An unsupported (10-10) film with a thickness of 1.17 nm, made of Ru (ruthenium metal) (P6<sub>3</sub>/mmc) (10 atomic layers, both faces Ru-terminated and cut 0.78 Å above the next layer, with 8.7 F atoms/nm² adsorbed in an ordered layer on the top face) was studied in DFT-r2SCAN (remark: magnetic here, unlike the bulk, perhaps spuriously), where its height of F above the film's highest atom equals 1.56 Å and its shortest distance from adsorbed F to Ru equals 2.06 Å.